First-principles data

Calculations on an O interstitial near the Al2O3/GaN(0001) interface (3.8 Å into the amorphous Al2O3 from interface 1, the Ga face, (0001), of GaN against Al2O3, bonded to 2 Al + 1 Ga at charge 0, bonded to 2 Al + 1 Ga at charge -2) with HISS (remark: one site in one model; a metastable level in HSE06; the defect moves or rebonds away from this site; the same calculation in HSE06 missed its lab check) yield an ε(0/-1) − E_VBM, GaN of 1.72 eV.
Calculations on an N vacancy with added H near the interface of Si3N4 on the polar faces of GaN (6.0 Å into the GaN from its (000-1) nitrogen-face interface with Si3N4 (interface 2)) with r2SCAN (remark: one site in one model; a metastable level in HSE06; the same calculation in HSE06 missed its lab check) yield an ε(+1/0) − E_VBM, GaN of 1.41 eV.
With r2SCAN, we obtain for an N vacancy near the interface of HfO2 on GaN(0001) (0.9 Å into the GaN from interface 2, the N face, (000-1), of GaN against HfO2, at a site bonded to 3 Ga + 1 Hf) (remark: one site in one model; one charge is only metastable; the same calculation in HSE06 missed its lab check) an ε(-1/-2) − E_VBM, GaN of 3.10 eV, an ε(-1/-3) − E_VBM, GaN of 2.95 eV and an ε(-2/-3) − E_VBM, GaN of 2.80 eV.
With HSE06, we obtain for an N vacancy near the interface of SiO2 on GaN(1-100) (0.5 Å into the GaN from interface 1, at a site bonded to 3 Ga + 1 Si) (remark: one site in one model; includes a wider rearrangement of the stack; the carrier is trapped on other atoms nearby; this method missed its lab check) an ε(+1/0) − E_VBM, GaN of 2.92 eV, an EC − Et (+1/0, GaN) of 0.29 eV, a thermodynamic transition level ε(+1/0) relative to the valence band maximum of amorphous SiO2 of 3.82 eV, a trap depth below the conduction band of amorphous SiO2, +1/0 transition of 3.66 eV, an ε(0/-1) − E_VBM, GaN of 2.98 eV and an EC − Et (0/-1, GaN) of 0.23 eV.
Calculations on a Ga vacancy near the interface of pseudomorphic Al0.25Ga0.75N on GaN(0001) (6.1 Å into the Al0.25Ga0.75N from interface 2, the N face, (000-1), of GaN against Al0.25Ga0.75N, at a site bonded to 4 N) with HSE06 (remark: one site in one model; a metastable level; the defect moves or rebonds away from this site; includes a wider rearrangement of the stack; not converged with the cell's size; this method missed its lab check) yield an ε(+3/+2) − E_VBM, GaN of 0.96 eV, an EC − Et (+3/+2, GaN) of 2.25 eV, an ε(+3/+2) − E_VBM, Al0.25Ga0.75N of 1.23 eV and an EC − Et (+3/+2, Al0.25Ga0.75N) of 2.48 eV.
With TASK, we obtain for V_N near the interface of coherently strained Al0.5Ga0.5N on GaN(0001) (3.5 Å into Al0.5Ga0.5N from interface 1, the Ga-polarity (0001) surface of GaN adjoining Al0.5Ga0.5N, 2 Al + 2 Ga first neighbours) (remark: one site in one model; a metastable level in HSE06; the same calculation in HSE06 missed its lab check) an ε(+3/+2) − E_VBM, GaN of 0.31 eV.
Calculations on nitrogen vacancy near the interface of (0001)-oriented GaN with Al2SiO5 (3.5 Å into the GaN from interface 2 (N-face (000-1) GaN against Al2SiO5), site bonded to 4 Ga) with TASK (remark: one site in one model; the same calculation in HSE06 missed its lab check) yield an ε(+1/-1) − E_VBM, GaN of 2.79 eV.